| crystal | symmetry | case | theory | density of states within about 0.4 eV of the Fermi level [states/eV per atom] | spin polarisation near the Fermi level [%] | net spin moment of the cell [μB] | largest spin moment on one atom [μB] |
|---|---|---|---|---|---|---|---|
| hexagonal Sb2Te | P-3m1, #164 | titanium-on-antimony substitution (Ti_Sb) (site 2 of 3), 1-in-24 replacement | vdW-DF-cx | 0.280 | 30.86 | 1.001 | 0.936 |